DFT results

Formula; Method; Specific interfacial energy [J/m^2]
K/SiGe(001) interface; DFT-r2SCAN; -0.0815